{"formula": "Pt4MoW6Nb", "sg": "Pm", "case": "under biaxial strain of +2% in the (010) plane, other dimensions fixed", "xc": "SevenNet-l3i5 (machine-learned potential)", "energy relative to the unstrained cell [meV/atom]": 22.66, "mean in-plane stress, positive in tension [GPa]": 10.63}
{"formula": "antiperovskite InCo3N", "case": "under uniaxial strain of -1% in the [111] direction", "xc": "PBE", "density of states within about 0.2 eV of the Fermi level [states/eV per atom]": 0.583, "spin polarisation near the Fermi level [%]": -38.96, "largest spin moment on one atom [μB]": 0.961, "energy relative to the unstrained cell [meV/atom]": 0.937, "uniaxial stress, positive in tension [GPa]": -2.395}
{"formula": "CdLiPO4", "sg": "I-4", "case": "-1.6% (110) biaxial strain", "xc": "r²SCAN", "computed smallest direct gap [eV]": 4.274}
{"formula": "Nb2LiNaO6", "sg": "R3", "xc": "HSE06@PBE", "computed smallest direct gap [eV]": 5.164}